Calculated properties

YCo₂Zn (R3m), (112̄0) face, slab thickness = 8.0 Å
functional: r²SCAN
remark: doubtful
electron work function: 4.0 eV

PtAs (P63/mmc), (10-10) surface, 10.1 Å film
functional: HSE06
remark: doubtful
density of states within about 0.2 eV of the Fermi energy: 0.461 states/eV per atom

FeB (Cmcm), Bi_Fe center, site fraction 1/12
functional: r²SCAN
density of states within about 0.4 eV of the Fermi energy: 0.554 states/eV per atom
near-EF spin polarization: -32.21 %
total spin moment ms of the cell: 21.93 μB
highest spin moment of any atom: 2.354 μB

Be₂Zn₄TeSe₅ (Cm)
functional: HSE06
mean bond length at the Te site for 4-fold coordination: 2.515 Å
mean bond length at the Se site for 4-fold coordination: 2.416 Å

Ba₂TiSe₄ (P2₁/m), V_Ba⁰ center (11-fold site), supercell of 28 atoms
functional: PBEsol
remark: doubtful
total spin moment ms of the cell: 0.386 μB
highest spin moment of any atom: 0.054 μB

Ga4Al2AsSb5 (P1), neutral Sb vacancy (site 5 of 5), 36-atom cell, from the pure elements
functional: PBEsol
formation energy: 2.7 eV

PtCd3Ag (Cm)
functional: PET-OMat-S (machine-learned potential)
isotropic shear modulus μ (Hill approximation): 18.65 GPa
Young's modulus (Voigt–Reuss–Hill average): 52.04 GPa
frequency of the highest optical mode at Γ in the computed cell: 147.2 cm⁻¹
PtAg₄–PtCd₄ mixing energy (I4/m endmembers as reference): -46.42 meV per atom
Poisson's ratio from the Hill-averaged bulk and shear moduli: 0.395
longitudinal sound velocity vl (polycrystalline): 3.103 km/s

RbTlI2 (R-3m), (10-10) surface, 5.8 Å film
functional: PBEsol
remark: doubtful: a label or description may not fit the structure that was computed
CBM depth below vacuum: 2.6 eV

PtTa₂S₆ (C2/m), 2D sheet, 1-layer-thick film
functional: r2SCAN+D3(BJ)
electron work function: 5.7 eV

Ti₃Fe (Cmcm), V_Ti⁰ center (14-fold site), supercell of 24 atoms
functional: r²SCAN
density of states within about 0.4 eV of the Fermi energy: 1.173 states/eV per atom

TiRhCu (I4mm)
functional: PBEsol
remark: without LO-TO splitting
highest phonon wavenumber at q = 0 (without LO–TO splitting): 256 cm⁻¹

CaMgP₂Se₆, V_Se⁰ center in a sheet, 30-atom supercell, referenced to the pure elements
functional: AM05
remark: doubtful: it includes the strain energy of another functional's geometry
formation energy: 1.0 eV

Mg₆CdZnO₈ (C2/m), N_O center (site 3 of 4), with 6.25% nitrogen
functional: r²SCAN
total spin moment ms of the cell: 1 μB
highest spin moment of any atom: 0.608 μB

InAg₆Al (P4/mmm)
functional: r²SCAN
remark: doubtful
refractive index at a wavelength of 589 nm: 1.034

MgCd₂HgTe₄ (P3m1)
functional: MACE-MPA-0+D3(BJ) (machine-learned potential)
bulk elastic modulus: 38 GPa

ScAlN₂ (Pmc2₁)
functional: r²SCAN
remark: doubtful: it relaxed to a cell whose proportions differ from the given one's by over 8%
isotropic shear modulus μ (Hill approximation): 55.96 GPa
Young's modulus (Voigt–Reuss–Hill average): 150.2 GPa
Poisson's ratio from the Hill-averaged bulk and shear moduli: 0.342
longitudinal sound velocity vl (polycrystalline): 8.277 km/s
aggregate shear-wave velocity VS: 4.053 km/s
Debye temperature from elastic constants: 589.0 K

huntite-type EuAl₃B₄O₁₂, F_O center (site 2 of 3), site fraction 1/24
functional: PBEsol
ΔE_sub: -0.7 eV

In2Al3P4Sb (Cm)
functional: r²SCAN
remark: doubtful
hole effective mass (harmonic mean over directions): 0.275 m_e

P (Amm2), V_P⁰ center (site 4 of 4), 24-atom supercell, referenced to the pure elements
functional: r2SCAN+D3(BJ)
formation energy: 1.8 eV

Ta₃V₃Rh₂ (R32)
functional: N12
remark: doubtful: the average over energy may be far from the value at the Fermi level itself, and can even change the other way
density of states within about 0.4 eV of the Fermi energy: 0.954 states/eV per atom

Pt₃B (P6₃22)
functional: PBEsol
density of states within about 0.4 eV of the Fermi energy: 0.415 states/eV per atom

IrGa2 (P-62m), In substituting for Ga (12-fold site), 1 in 18
functional: BEEF-vdW
density of states within about 0.4 eV of the Fermi energy: 0.327 states/eV per atom

Ra₂CaSeO₆ (Fm3̄m), (1 1 0) face, slab thickness = 5.9 Å
functional: HSE06
CBM depth below vacuum: 2.6 eV

CdI₂ (P3̄m1), Cl_I center (site 2 of 5), site fraction 1/30
functional: r2SCAN+D3(BJ)
lattice parameter a: 4.242 Å
unit cell dimension c: 34.55 Å
mean distance between the dopant and its 3 nearest neighbours: 2.729 Å
change in average atomic volume: -0.818 %